Relaxed structures from a DFT study of Si on P's site at the Ga core of the 30° Shockley partial in GaP (F-43m)

They can include metastable forms and reference structures, such as a clean host or a free molecule. Learned potentials proposed many of the starting structures, and made any amorphous part.

The defect in the dipole's cell (Ga288P287Si, charge -1), relaxed in r2SCAN:
576
Lattice="20.6184 -18.908 0.9328 19.5518 18.908 -0.8187 0 0 15.4207" pbc="T T T"
P 12.015 9.042 -0.344
Ga 27.62 9.828 -0.275
P 16.533 5.896 -0.174
Ga 25.44 6.671 -0.197
P 18.739 9.033 -0.156
P 25.409 9.03 -0.201
Ga 14.257 9.829 -0.223
Ga 20.966 9.815 -0.15
P 14.284 12.191 -0.198
P 21.07 2.74 -0.067
Ga 16.599 3.54 -0.11
Ga 23.289 3.526 -0.092
P 23.222 5.886 -0.145
Ga 18.765 6.674 -0.143
P 20.969 12.175 -0.116
Ga 16.523 12.972 -0.125
Ga 23.188 12.959 -0.144
P 23.213 15.319 -0.071
Ga 21.181 0.381 0.044
P 16.594 15.333 -0.041
Ga 18.831 16.13 -0.016
P 12.471 -0.442 0.141
Ga 14.627 0.396 0.052
Ga 25.837 -2.754 0.224
Ga 12.492 -2.808 0.278
Si 30.431 -3.436 0.379
Ga 10.315 -6.06 0.452
Ga 30.415 -5.814 0.473
P 10.345 -3.744 0.457
P 8.068 -6.738 0.571
Ga 5.863 -2.789 0.689
Ga 32.672 -2.705 0.838
P 5.907 -0.412 0.824
Ga 3.758 0.425 0.93
P 39.644 -0.408 1.062
Ga 37.437 0.391 1.12
P 4.058 2.773 1.156
Ga 6.327 3.545 1.219
P 32.897 -0.35 1.25
P 6.384 5.905 1.318
Ga 33.163 3.598 1.443
P 33.199 5.951 1.478
Ga 8.639 6.668 1.499
P 9.214 -0.602 1.617
P 10.985 2.697 1.625
P 30.952 2.881 1.61
Ga 28.758 6.727 1.611
P 28.742 9.075 1.632
Ga 10.9 9.861 1.566
Ga 13.214 3.531 1.733
P 13.162 5.89 1.659
P 26.557 5.903 1.722
Ga 15.4 6.679 1.739
P 15.385 9.04 1.717
Ga 24.299 9.811 1.736
P 17.723 2.746 1.84
P 24.405 2.744 1.838
Ga 19.949 3.529 1.849
Ga 26.616 3.538 1.774
P 19.884 5.887 1.792
Ga 22.109 6.669 1.783
P 22.079 9.029 1.773
Ga 17.62 9.822 1.769
P 17.636 12.182 1.804
P 24.294 12.169 1.766
Ga 19.865 12.969 1.822
P 28.876 -0.382 1.893
Ga 24.54 0.382 1.933
P 19.92 15.331 1.903
Ga 22.144 16.13 1.885
P 15.649 -0.401 2.033
P 22.323 -0.405 1.972
Ga 11.305 0.375 1.994
Ga 17.861 0.391 1.99
P 18.009 -16.144 2.123
Ga 20.23 -15.346 2.09
P 20.23 -3.545 2.106
Ga 15.777 -2.759 2.133
Ga 22.457 -2.763 2.107
P 20.294 -12.984 2.165
Ga 15.861 -12.184 2.223
Ga 22.525 -12.197 2.175
P 15.866 -9.827 2.246
P 22.548 -9.835 2.202
Ga 18.087 -9.045 2.203
Ga 24.785 -9.05 2.243
P 18.065 -6.686 2.187
P 24.78 -6.689 2.218
Ga 20.29 -5.903 2.171
P 13.571 -3.562 2.222
P 26.954 -3.528 2.211
Ga 29.2 -2.719 2.226
Ga 30.944 0.612 2.23
Ga 13.611 -5.922 2.264
Ga 27.022 -5.888 2.276
Ga 9.19 -2.89 2.309
P 29.281 -9.865 2.389
Ga 11.417 -9.077 2.372
P 11.403 -6.725 2.4
P 31.536 -6.685 2.44
Ga 6.956 -5.961 2.512
P 6.975 -3.608 2.563
Ga 7.214 0.392 2.631
Ga 33.777 -5.905 2.652
P 33.856 -3.543 2.736
Ga 36.105 -2.783 2.836
P 2.734 -0.408 2.863
Ga 0.534 0.402 2.919
P 36.345 -0.419 3.035
Ga 34.153 0.371 3.132
P 7.499 2.711 3.134
P 34.252 2.762 3.333
Ga 32.095 6.719 3.426
Ga 9.779 3.448 3.477
Ga 29.885 3.691 3.547
P 9.775 5.835 3.459
P 29.857 6.018 3.54
P 12.019 9.034 3.517
Ga 12.016 6.661 3.564
Ga 14.258 9.83 3.635
Ga 27.631 9.833 3.577
P 14.35 2.74 3.702
P 27.72 2.768 3.702
Ga 16.588 3.529 3.748
P 16.528 5.888 3.682
P 23.229 5.89 3.708
Ga 18.761 6.672 3.712
Ga 25.446 6.681 3.655
P 18.741 9.032 3.698
P 25.415 9.04 3.653
Ga 20.969 9.817 3.705
P 14.279 12.195 3.659
P 20.98 12.18 3.737
Ga 16.519 12.97 3.736
Ga 23.203 12.969 3.71
Ga 27.8 0.384 3.824
P 21.074 2.743 3.785
Ga 23.291 3.528 3.76
P 16.586 15.331 3.829
P 23.258 15.335 3.781
Ga 18.818 16.129 3.847
P 19.003 -0.403 3.91
P 25.603 -0.404 3.904
Ga 14.474 0.391 3.931
Ga 21.211 0.385 3.89
P 21.332 -16.138 4.012
Ga 23.569 -15.339 4.023
Ga 19.113 -2.76 4.025
P 12.23 -0.418 4.039
Ga 16.904 -15.347 4.068
P 16.962 -12.982 4.135
P 23.64 -12.979 4.106
Ga 19.182 -12.195 4.101
P 19.198 -9.832 4.128
Ga 21.426 -9.048 4.126
P 21.409 -6.689 4.108
Ga 16.952 -5.908 4.116
Ga 23.643 -5.908 4.129
P 16.899 -3.55 4.056
P 23.572 -3.549 4.065
Ga 12.439 -2.772 4.137
Ga 25.803 -2.759 4.093
Ga 25.883 -12.195 4.168
P 25.917 -9.83 4.185
Ga 14.757 -9.052 4.185
P 14.737 -6.697 4.175
P 28.176 -6.662 4.236
P 12.545 -9.845 4.268
Ga 28.163 -9.037 4.288
Ga 10.259 -5.902 4.315
Ga 30.423 -5.826 4.324
P 10.221 -3.51 4.327
P 30.439 -3.441 4.252
P 8.06 -6.719 4.426
Ga 5.935 -2.789 4.538
P 6.188 -0.422 4.634
Ga 32.729 -2.741 4.664
Ga 31.01 0.617 4.714
Ga 3.94 0.398 4.752
P 39.584 -0.409 4.936
Ga 37.381 0.396 5.005
P 4.09 2.761 5.001
P 33.064 -0.414 5.075
Ga 6.346 3.535 5.059
P 6.395 5.901 5.162
Ga 33.183 3.608 5.28
P 33.205 5.957 5.336
Ga 8.645 6.668 5.347
P 30.988 2.866 5.425
Ga 10.898 9.864 5.413
P 10.943 2.672 5.505
P 13.152 5.871 5.52
Ga 28.753 6.735 5.49
P 28.74 9.081 5.495
Ga 13.195 3.505 5.599
Ga 26.603 3.549 5.615
P 19.886 5.887 5.645
P 26.551 5.911 5.581
Ga 15.394 6.668 5.594
Ga 22.11 6.668 5.635
P 15.384 9.031 5.571
P 22.078 9.027 5.627
Ga 17.621 9.815 5.624
Ga 24.298 9.807 5.591
P 24.289 12.164 5.626
P 29.063 -0.342 5.723
P 17.728 2.746 5.691
P 24.396 2.747 5.696
Ga 19.952 3.529 5.702
P 17.641 12.176 5.656
Ga 19.87 12.967 5.673
P 19.93 15.33 5.75
Ga 22.153 16.136 5.726
P 15.67 -0.407 5.829
P 22.298 -0.406 5.844
Ga 17.875 0.39 5.811
Ga 24.504 0.386 5.816
Ga 20.222 -15.342 5.949
P 17.998 -16.141 5.983
P 20.291 -12.981 6.021
Ga 22.522 -12.188 6.031
P 18.063 -6.686 6.048
Ga 20.288 -5.904 6.03
P 13.573 -3.567 6.043
P 20.222 -3.546 5.97
P 26.994 -3.516 6.049
Ga 15.778 -2.764 5.971
Ga 22.445 -2.764 5.971
Ga 11.175 0.365 6.045
Ga 15.866 -12.181 6.078
P 15.867 -9.824 6.106
P 22.55 -9.827 6.057
Ga 18.087 -9.044 6.062
Ga 24.789 -9.042 6.101
P 24.786 -6.679 6.073
Ga 13.615 -5.926 6.103
Ga 27.03 -5.881 6.137
Ga 29.242 -2.683 6.092
P 29.282 -9.862 6.242
Ga 11.417 -9.08 6.195
P 11.406 -6.73 6.191
P 31.533 -6.667 6.298
Ga 6.95 -5.972 6.379
Ga 9.158 -2.887 6.377
Ga 33.782 -5.908 6.517
P 6.951 -3.624 6.456
P 33.828 -3.544 6.616
Ga 36.087 -2.769 6.695
P 2.767 -0.4 6.653
Ga 0.561 0.403 6.727
Ga 7.083 0.411 6.686
P 36.269 -0.403 6.928
P 7.461 2.739 7.011
P 9.156 -0.595 7.063
Ga 34.053 0.415 7.05
P 34.235 2.783 7.195
Ga 9.756 3.468 7.346
P 9.766 5.849 7.316
Ga 32.086 6.725 7.28
Ga 29.893 3.588 7.381
P 29.871 5.949 7.385
Ga 12.011 6.668 7.417
P 12.017 9.043 7.367
Ga 27.619 9.829 7.435
P 27.706 2.773 7.541
P 16.535 5.894 7.536
Ga 25.437 6.676 7.514
P 25.408 9.033 7.51
Ga 14.261 9.825 7.488
P 14.287 12.189 7.514
Ga 27.883 0.416 7.616
P 14.375 2.737 7.555
P 21.067 2.742 7.643
Ga 16.599 3.539 7.6
Ga 23.285 3.528 7.618
P 23.221 5.888 7.566
Ga 18.767 6.673 7.567
P 18.742 9.031 7.554
Ga 20.968 9.814 7.56
P 20.971 12.174 7.594
Ga 16.528 12.969 7.585
Ga 23.19 12.959 7.566
P 23.216 15.319 7.638
P 25.664 -0.394 7.728
P 16.595 15.331 7.669
Ga 18.833 16.132 7.694
P 18.961 -0.401 7.773
Ga 14.628 0.394 7.763
Ga 21.177 0.383 7.754
P 21.341 -16.138 7.858
Ga 16.9 -15.348 7.93
Ga 23.578 -15.341 7.866
P 16.879 -3.545 7.914
P 23.594 -3.542 7.912
Ga 19.095 -2.758 7.883
Ga 25.831 -2.75 7.94
P 12.471 -0.443 7.851
P 16.96 -12.983 7.992
P 23.644 -12.981 7.952
Ga 19.181 -12.195 7.958
Ga 25.889 -12.205 8.017
P 19.201 -9.833 7.984
P 25.918 -9.837 8.039
Ga 14.745 -9.05 8.041
Ga 21.429 -9.047 7.982
P 14.721 -6.691 8.034
P 21.415 -6.686 7.963
Ga 16.94 -5.905 7.973
Ga 23.65 -5.902 7.985
Ga 12.492 -2.809 7.988
P 12.524 -9.825 8.124
Ga 28.162 -9.045 8.145
P 28.17 -6.668 8.097
P 30.427 -3.45 8.1
Ga 10.315 -6.06 8.162
Ga 30.414 -5.835 8.191
P 10.345 -3.745 8.167
P 8.068 -6.737 8.282
Ga 5.865 -2.789 8.399
Ga 32.694 -2.707 8.541
P 5.908 -0.412 8.534
Ga 3.76 0.425 8.64
P 39.643 -0.407 8.773
Ga 37.436 0.392 8.832
P 32.868 -0.358 8.944
P 4.059 2.774 8.866
Ga 6.328 3.546 8.929
P 6.385 5.907 9.029
Ga 33.162 3.598 9.154
P 33.198 5.95 9.189
Ga 8.64 6.667 9.21
P 9.215 -0.602 9.327
P 10.986 2.696 9.335
P 30.95 2.883 9.319
Ga 28.757 6.727 9.321
P 28.741 9.075 9.342
Ga 10.897 9.862 9.27
Ga 13.215 3.528 9.441
P 13.165 5.886 9.366
P 26.556 5.905 9.431
Ga 15.402 6.677 9.448
P 15.388 9.037 9.427
Ga 24.299 9.812 9.448
P 24.403 2.746 9.547
Ga 26.612 3.541 9.483
P 19.884 5.887 9.503
Ga 22.108 6.67 9.494
P 22.079 9.029 9.484
Ga 17.623 9.819 9.479
P 17.64 12.18 9.514
P 24.294 12.17 9.477
Ga 19.868 12.968 9.531
P 28.883 -0.394 9.589
Ga 24.533 0.384 9.645
P 17.723 2.746 9.551
Ga 19.948 3.529 9.561
P 19.926 15.329 9.61
Ga 22.148 16.13 9.593
P 15.649 -0.402 9.744
P 22.318 -0.405 9.681
Ga 11.306 0.374 9.705
Ga 17.86 0.391 9.702
P 18.01 -16.145 9.833
Ga 20.231 -15.345 9.801
P 20.227 -3.545 9.815
Ga 15.775 -2.76 9.844
Ga 22.453 -2.763 9.817
P 20.295 -12.984 9.875
Ga 15.86 -12.185 9.933
Ga 22.526 -12.196 9.885
P 22.549 -9.834 9.912
Ga 18.086 -9.046 9.913
P 18.064 -6.687 9.897
P 24.779 -6.688 9.929
Ga 20.289 -5.904 9.881
P 13.57 -3.562 9.933
P 26.973 -3.534 9.908
P 15.865 -9.827 9.956
Ga 24.787 -9.05 9.956
Ga 13.61 -5.922 9.974
Ga 27.02 -5.894 10.001
Ga 9.19 -2.89 10.019
Ga 29.215 -2.716 9.952
Ga 30.937 0.623 9.958
P 29.28 -9.863 10.102
Ga 11.416 -9.076 10.083
P 11.402 -6.725 10.11
P 31.534 -6.668 10.156
Ga 6.956 -5.96 10.223
P 6.975 -3.608 10.274
Ga 7.214 0.392 10.341
Ga 33.786 -5.911 10.365
P 33.839 -3.549 10.452
Ga 36.103 -2.782 10.539
P 2.734 -0.408 10.572
Ga 0.534 0.402 10.63
P 36.336 -0.42 10.743
Ga 34.137 0.354 10.848
P 7.499 2.71 10.844
P 34.246 2.75 11.039
Ga 32.094 6.719 11.136
Ga 9.779 3.447 11.187
P 9.775 5.834 11.169
P 29.856 6.018 11.249
P 12.02 9.03 11.216
Ga 29.883 3.691 11.258
Ga 12.016 6.659 11.267
Ga 14.258 9.828 11.342
Ga 27.631 9.833 11.288
P 14.35 2.74 11.413
P 27.72 2.762 11.4
P 16.528 5.888 11.393
P 23.228 5.889 11.419
Ga 18.761 6.672 11.424
Ga 25.446 6.681 11.366
P 18.741 9.032 11.41
P 25.415 9.04 11.364
Ga 20.969 9.818 11.416
P 14.28 12.193 11.372
P 20.98 12.18 11.448
Ga 16.52 12.969 11.443
Ga 23.203 12.97 11.421
Ga 27.794 0.378 11.53
P 21.074 2.743 11.496
Ga 16.588 3.529 11.459
Ga 23.291 3.528 11.471
P 16.59 15.329 11.527
P 23.258 15.335 11.491
Ga 18.82 16.128 11.549
P 19.002 -0.403 11.62
P 25.598 -0.408 11.608
Ga 14.474 0.391 11.642
Ga 21.211 0.385 11.601
P 21.332 -16.138 11.722
Ga 23.57 -15.339 11.733
Ga 19.113 -2.761 11.736
Ga 16.899 -15.352 11.778
P 16.959 -12.986 11.845
P 23.64 -12.979 11.816
Ga 19.18 -12.197 11.811
P 19.196 -9.834 11.838
Ga 21.425 -9.049 11.836
P 21.408 -6.69 11.817
Ga 16.952 -5.908 11.827
Ga 23.643 -5.908 11.843
P 23.578 -3.55 11.765
P 16.899 -3.55 11.767
Ga 12.439 -2.772 11.848
Ga 25.812 -2.763 11.806
P 12.23 -0.418 11.75
Ga 25.883 -12.196 11.88
P 25.916 -9.831 11.897
Ga 14.757 -9.053 11.895
P 14.736 -6.697 11.886
P 30.43 -3.439 11.936
P 12.544 -9.845 11.978
Ga 28.163 -9.039 12.005
P 28.174 -6.664 11.954
Ga 10.259 -5.902 12.026
P 10.221 -3.51 12.038
P 8.06 -6.72 12.137
Ga 30.42 -5.825 12.053
Ga 5.936 -2.789 12.248
P 6.188 -0.422 12.344
Ga 32.723 -2.744 12.393
Ga 30.996 0.616 12.442
Ga 3.94 0.397 12.462
P 39.581 -0.409 12.643
Ga 37.377 0.394 12.716
P 4.089 2.759 12.711
P 33.051 -0.416 12.795
Ga 6.345 3.533 12.769
P 6.393 5.897 12.872
Ga 33.182 3.606 12.989
P 33.205 5.956 13.044
P 30.986 2.868 13.136
Ga 8.643 6.666 13.057
Ga 10.901 9.857 13.113
P 10.942 2.673 13.215
P 13.15 5.873 13.228
Ga 28.753 6.734 13.201
P 28.74 9.08 13.205
Ga 13.194 3.507 13.308
Ga 26.607 3.542 13.323
P 26.553 5.906 13.288
Ga 15.392 6.67 13.304
Ga 22.11 6.668 13.346
P 15.382 9.032 13.281
P 22.078 9.027 13.339
Ga 17.618 9.817 13.334
Ga 24.298 9.807 13.303
P 24.288 12.163 13.337
P 29.041 -0.341 13.413
P 17.729 2.746 13.403
P 24.398 2.744 13.405
Ga 19.953 3.528 13.413
P 19.886 5.887 13.357
P 17.639 12.178 13.366
Ga 19.868 12.968 13.383
Ga 22.151 16.135 13.435
P 15.671 -0.406 13.54
Ga 17.876 0.39 13.522
Ga 24.508 0.382 13.527
P 19.927 15.33 13.458
P 22.3 -0.408 13.553
P 17.996 -16.143 13.692
Ga 20.22 -15.344 13.659
P 20.289 -12.982 13.731
Ga 22.52 -12.19 13.742
Ga 20.288 -5.905 13.74
P 20.227 -3.546 13.678
P 26.994 -3.511 13.744
Ga 15.779 -2.764 13.683
Ga 22.453 -2.765 13.678
Ga 15.866 -12.182 13.788
P 15.867 -9.825 13.816
P 22.548 -9.829 13.767
Ga 18.087 -9.045 13.772
Ga 24.787 -9.043 13.813
P 18.064 -6.686 13.758
P 24.786 -6.681 13.783
Ga 13.615 -5.926 13.814
P 13.574 -3.567 13.754
Ga 29.255 -2.676 13.823
Ga 11.175 0.366 13.755
Ga 11.417 -9.08 13.905
P 11.406 -6.731 13.901
Ga 27.03 -5.877 13.859
P 29.282 -9.867 13.955
P 31.533 -6.691 14.008
Ga 6.95 -5.972 14.09
Ga 9.157 -2.887 14.088
Ga 33.773 -5.902 14.226
P 6.95 -3.624 14.167
P 33.847 -3.542 14.33
Ga 36.092 -2.775 14.394
P 2.765 -0.401 14.362
Ga 0.559 0.401 14.436
Ga 7.082 0.411 14.396
P 36.269 -0.406 14.637
P 7.461 2.739 14.722
P 9.155 -0.595 14.774
Ga 34.055 0.417 14.77
P 34.236 2.786 14.903
P 9.766 5.849 15.027
Ga 32.087 6.724 14.99
Ga 9.755 3.469 15.057
Ga 29.893 3.588 15.095
P 29.872 5.95 15.096
Ga 12.011 6.67 15.127
Ga 27.89 0.414 15.329
P 14.373 2.74 15.266
P 27.707 2.772 15.251
P 25.668 -0.396 15.438
P 18.964 -0.401 15.483
P 21.338 -16.141 15.568
Ga 16.9 -15.346 15.64
Ga 23.575 -15.345 15.576
P 16.882 -3.544 15.624
P 23.596 -3.542 15.621
Ga 19.1 -2.759 15.592
P 16.96 -12.981 15.702
P 23.64 -12.986 15.662
Ga 19.181 -12.195 15.669
Ga 25.883 -12.211 15.727
P 19.201 -9.833 15.694
P 25.91 -9.848 15.749
Ga 21.428 -9.047 15.693
P 14.721 -6.691 15.744
P 21.415 -6.687 15.673
Ga 16.941 -5.904 15.683
Ga 23.65 -5.902 15.695
P 12.525 -9.825 15.834
Ga 14.746 -9.05 15.751
P 28.172 -6.687 15.805
Ga 28.15 -9.048 15.854
